Calculations on an O atom (bonded to 2 In, 1 Ga and 1 Zn; 3.36 Å from the defect) at interstitial H (charge +1; as a hydroxyl; nearest metals Zn at 2.5 Å, Zn at 2.6 Å, In at 2.8 Å, Zn at 2.8 Å and Zn at 2.9 Å) in amorphous In-Ga-Zn oxide (In:Ga:Zn = 1:1:2) with r2SCAN meta-GGA (remark: not checked against measurements; a learned potential made the glass; without the cell's charged background, about 0.2 eV higher per unit of positive charge; with the core hole its sign may differ) yield an O 1s XPS binding energy shift (initial-state approximation) referenced to the mean of all O sites in the defect-free film of 0.03 eV and an O 1s BE shift (initial state only, same atom, defective minus pristine) of 0.18 eV.
Calculations on an O atom (bonded to 2 In, 1 Ga and 1 Zn; 3.26 Å from the defect) at an O vacancy holding one H (charge -1; as H on metal; the missing O was bonded to 1 In, 1 Ga and 1 Zn; nearest metals In at 1.6 Å, Ga at 1.7 Å, Zn at 2.5 Å, Zn at 2.7 Å and Ga at 3.7 Å) in amorphous InGaZnO4 with r2SCAN meta-GGA (remark: not checked against measurements; a learned potential made the glass; metals trap two of the electrons, and in HSE06 such forms are almost never as stable as charge +1; without the cell's charged background, about 0.2 eV higher per unit of positive charge; with the core hole its sign may differ) yield an O 1s XPS binding energy shift (initial-state approximation) referenced to the mean of all O sites in the defect-free film of 0.12 eV and an O 1s BE shift (initial state only, same atom, defective minus pristine) of -0.13 eV.
With r2SCAN meta-GGA, we obtain for an O atom (bonded to 2 In and 1 Ga; 3.22 Å from the defect) at interstitial H (charge -1; as a hydroxyl; nearest metals Ga at 2.4 Å, Zn at 2.6 Å, Zn at 2.8 Å, In at 2.9 Å and Ga at 3.0 Å) in amorphous InGaZnO_x (In/Ga/Zn molar ratio 4/2/3) (remark: not checked against measurements; a learned potential made the glass; metals trap two of the electrons, and in HSE06 such forms are almost never as stable as charge +1; without the cell's charged background, about 0.2 eV higher per unit of positive charge; with the core hole its sign may differ) an O 1s XPS binding energy shift (initial-state approximation) referenced to the mean of all O sites in the defect-free film of -0.40 eV and an O 1s BE shift (initial state only, same atom, defective minus pristine) of 0.22 eV.
Calculations on an O atom (bonded to 2 In, 1 Ga and 1 Zn; 3.14 Å from the defect) at interstitial H (charge +1; as a hydroxyl; nearest metals Zn at 2.3 Å, Zn at 2.5 Å, In at 2.7 Å, Ga at 2.9 Å and Ga at 3.0 Å) in amorphous InGaZnO_x (In/Ga/Zn molar ratio 2/2/1) with r2SCAN meta-GGA (remark: not checked against measurements; a learned potential made the glass; includes a lasting rearrangement of the glass; without the cell's charged background, about 0.2 eV higher per unit of positive charge; with the core hole its sign may differ) yield an O 1s XPS binding energy shift (initial-state approximation) referenced to the mean of all O sites in the defect-free film of 0.13 eV and an O 1s BE shift (initial state only, same atom, defective minus pristine) of 0.06 eV.
With r2SCAN meta-GGA, we obtain for an O atom (bonded to 1 In, 1 Ga and 2 Zn; 3.84 Å from the defect) at interstitial H (charge +1; as a hydroxyl; nearest metals Ga at 2.3 Å, Zn at 2.7 Å, In at 2.7 Å, Ga at 2.9 Å and In at 2.9 Å) in amorphous InGaZnO_x (In/Ga/Zn molar ratio 1/3/2) (remark: not checked against measurements; a learned potential made the glass; without the cell's charged background, about 0.2 eV higher per unit of positive charge; with the core hole its sign may differ) an O 1s XPS binding energy shift (initial-state approximation) referenced to the mean of all O sites in the defect-free film of 0.21 eV and an O 1s BE shift (initial state only, same atom, defective minus pristine) of 0.29 eV.
Calculations on an O atom (bonded to 1 In and 3 Zn; 3.38 Å from the defect) at interstitial H (charge -1; as a hydroxyl; nearest metals Zn at 2.5 Å, Zn at 2.5 Å, Zn at 2.6 Å, In at 2.6 Å and In at 2.6 Å) in amorphous In-Zn oxide (In:Zn = 1:1) with r2SCAN meta-GGA (remark: not checked against measurements; a learned potential made the glass; metals trap two of the electrons, and in HSE06 such forms are almost never as stable as charge +1; without the cell's charged background, about 0.2 eV higher per unit of positive charge; with the core hole its sign may differ) yield an O 1s XPS binding energy shift (initial-state approximation) referenced to the mean of all O sites in the defect-free film of -0.28 eV and an O 1s BE shift (initial state only, same atom, defective minus pristine) of -0.40 eV.
With r2SCAN meta-GGA, we obtain for an O atom (bonded to 2 In, 1 Ga and 1 Zn; 2.75 Å from the defect) at interstitial H (charge +1; as a hydroxyl; nearest metals In at 2.6 Å, Ga at 2.6 Å, In at 2.7 Å, Ga at 2.8 Å and In at 2.8 Å) in amorphous InGaZnO_x (In/Ga/Zn molar ratio 2/1/1) (remark: not checked against measurements; a learned potential made the glass; without the cell's charged background, about 0.2 eV higher per unit of positive charge; with the core hole its sign may differ) an O 1s XPS binding energy shift (initial-state approximation) referenced to the mean of all O sites in the defect-free film of -0.06 eV and an O 1s BE shift (initial state only, same atom, defective minus pristine) of -0.03 eV.
Calculations on an O atom (bonded to 3 Ga; 2.44 Å from the defect) at interstitial H (charge -1; as a hydroxyl; nearest metals Ga at 2.5 Å, Ga at 2.6 Å, Ga at 2.6 Å, Ga at 2.7 Å and Ga at 3.0 Å) in amorphous Ga2O3 (a-Ga2O3) with r2SCAN meta-GGA (remark: not checked against measurements; a learned potential made the glass; metals trap two of the electrons, and in HSE06 such forms are almost never as stable as charge +1; without the cell's charged background, about 0.2 eV higher per unit of positive charge; with the core hole its sign may differ) yield an O 1s XPS binding energy shift (initial-state approximation) referenced to the mean of all O sites in the defect-free film of -1.02 eV and an O 1s BE shift (initial state only, same atom, defective minus pristine) of -0.50 eV.
Calculations on an O atom (bonded to 3 In; 2.96 Å from the defect) at interstitial H (charge +1; as a hydroxyl; nearest metals In at 2.4 Å, In at 2.6 Å, In at 2.7 Å, Zn at 2.7 Å and In at 3.1 Å) in amorphous InGaZnO_x (In/Ga/Zn molar ratio 4/1/1) with r2SCAN meta-GGA (remark: not checked against measurements; a learned potential made the glass; without the cell's charged background, about 0.2 eV higher per unit of positive charge; with the core hole its sign may differ) yield an O 1s XPS binding energy shift (initial-state approximation) referenced to the mean of all O sites in the defect-free film of -0.20 eV and an O 1s BE shift (initial state only, same atom, defective minus pristine) of 0.18 eV.
With r2SCAN meta-GGA, we obtain for an O atom (bonded to 2 In and 2 Ga; to 2 In and 1 Ga without the defect; 3.69 Å from the defect) at an O vacancy holding two H (charge 0; as two H on metals; the missing O was bonded to 1 In and 3 Zn; nearest metals Zn at 1.9 Å, Zn at 2.1 Å, In at 2.1 Å, Zn at 2.8 Å and Zn at 3.3 Å) in amorphous In-Ga-Zn oxide (In:Ga:Zn = 3:1:1) (remark: not checked against measurements; a learned potential made the glass; with the core hole its sign may differ) an O 1s XPS binding energy shift (initial-state approximation) referenced to the mean of all O sites in the defect-free film of 0.56 eV and an O 1s BE shift (initial state only, same atom, defective minus pristine) of -0.07 eV.
With r2SCAN meta-GGA, we obtain for an O atom (bonded to 3 Ga; to 1 In and 3 Ga without the defect; 3.04 Å from the defect) at interstitial H (charge +1; as a hydroxyl; nearest metals Ga at 2.4 Å, Ga at 2.6 Å, In at 2.6 Å, Ga at 2.8 Å and Ga at 2.9 Å) in amorphous InGaZnO_x (In/Ga/Zn molar ratio 1/4/1) (remark: not checked against measurements; a learned potential made the glass; includes a lasting rearrangement of the glass; without the cell's charged background, about 0.2 eV higher per unit of positive charge; with the core hole its sign may differ) an O 1s XPS binding energy shift (initial-state approximation) referenced to the mean of all O sites in the defect-free film of 0.55 eV and an O 1s BE shift (initial state only, same atom, defective minus pristine) of 0.44 eV.
Calculations on an O atom (bonded to 1 In, 1 Ga and 1 Zn; 3.56 Å from the defect) at interstitial H (charge +1; as a hydroxyl; nearest metals Zn at 2.5 Å, Zn at 2.5 Å, In at 2.7 Å, Ga at 2.9 Å and Zn at 3.0 Å) in amorphous In-Ga-Zn oxide (In:Ga:Zn = 1:3:6) with r2SCAN meta-GGA (remark: not checked against measurements; a learned potential made the glass; the structure isn't a minimum in HSE06; without the cell's charged background, about 0.2 eV higher per unit of positive charge; with the core hole its sign may differ) yield an O 1s XPS binding energy shift (initial-state approximation) referenced to the mean of all O sites in the defect-free film of 0.26 eV and an O 1s BE shift (initial state only, same atom, defective minus pristine) of 0.04 eV.
Calculations on an O atom (bonded to 1 In and 3 Ga; 2.80 Å from the defect) at an O vacancy holding one H (charge -1; as H on metal; the missing O was bonded to 1 In, 1 Ga and 1 Zn; nearest metals Ga at 1.9 Å, Zn at 1.9 Å, In at 2.2 Å, In at 3.5 Å and Ga at 3.5 Å) in amorphous InGaZnO_x (In/Ga/Zn molar ratio 2/1/2) with r2SCAN meta-GGA (remark: not checked against measurements; a learned potential made the glass; it may ionize in a larger cell; metals trap two of the electrons, and in HSE06 such forms are almost never as stable as charge +1; without the cell's charged background, about 0.2 eV higher per unit of positive charge; with the core hole its sign may differ) yield an O 1s XPS binding energy shift (initial-state approximation) referenced to the mean of all O sites in the defect-free film of 0.34 eV and an O 1s BE shift (initial state only, same atom, defective minus pristine) of -0.06 eV.
Calculations on an O atom (bonded to 3 In; to 4 In without the defect; 1.83 Å from the defect) at an O vacancy holding one H (charge -1; as H on metal; the missing O was bonded to 4 In; nearest metals In at 2.2 Å, In at 2.2 Å, In at 2.2 Å, In at 2.3 Å and In at 3.6 Å) in amorphous InGaZnO_x (In/Ga/Zn molar ratio 10/1/1) with r2SCAN meta-GGA (remark: not checked against measurements; a learned potential made the glass; it may ionize in a larger cell; metals trap two of the electrons, and in HSE06 such forms are almost never as stable as charge +1; without the cell's charged background, about 0.2 eV higher per unit of positive charge; with the core hole its sign may differ) yield an O 1s XPS binding energy shift (initial-state approximation) referenced to the mean of all O sites in the defect-free film of -0.26 eV and an O 1s BE shift (initial state only, same atom, defective minus pristine) of -0.53 eV.
With r2SCAN meta-GGA, we obtain for an O atom (bonded to 1 Ga and 2 Zn; 2.70 Å from the defect) at interstitial H (charge -1; as H on metal; nearest metals Zn at 1.7 Å, Zn at 2.0 Å, Zn at 2.2 Å, Zn at 3.0 Å and Ga at 3.2 Å) in amorphous Ga-Zn oxide (Ga:Zn = 1:5) (remark: not checked against measurements; a learned potential made the glass; usually not the lowest form at this charge; without the cell's charged background, about 0.2 eV higher per unit of positive charge; with the core hole its sign may differ) an O 1s XPS binding energy shift (initial-state approximation) referenced to the mean of all O sites in the defect-free film of -0.80 eV and an O 1s BE shift (initial state only, same atom, defective minus pristine) of -0.31 eV.